First-principles data

With GGA-PBEsol, we obtain for a neutral xenon interstitial in tetragonal Sr<sub>4</sub>SbP<sub>2</sub> (I-42d, no. 122) (28-atom cell, μ<sub>i</sub> = μ<sub>i</sub>(pure element)) (remark: doubtful: a reported test of magnetic order or of stability may not show what is said of it) an energy of formation of 0.84 eV.
With DD-RSH-CAM, we obtain for Al2WO6 (P42/mnm) a computed largest energy gap near the Fermi level of 4.140 eV and a computed HOMO-LUMO gap of 4.140 eV.
With r2SCAN+D3(BJ)-ATM, we obtain for a neutral vacant bromine site (site 2 of 3) in monoclinic Na<sub>3</sub>VBr<sub>6</sub> (C2, no. 5) (30-atom cell, μ<sub>i</sub> = μ<sub>i</sub>(pure element)) an energy of formation of 2.20 eV.
Calculations on rhombohedral Pt<sub>3</sub>TeSe<sub>5</sub> (R3, no. 146) with rVV10 yield a minimum optical phonon frequency ω<sub>min</sub> at the Γ point (imaginary modes negative) of 87.30 cm⁻¹.